DFT results

rev-vdW-DF2 run on N at a subsurface interstitial site of Si-terminated tetragonal WSi2(112), 1.2 N atoms/nm², lowest-energy site within 2.15 Å below the surface finished: shortest d(N–W) = 2.27 Å